{"formula": "orthorhombic copper gallium sulfide CuGaS₂", "sg": "Amm2, #38", "xc": "WC", "energy per atom referenced to the I4̄2d atomic arrangement [meV atom⁻¹]": 92.67}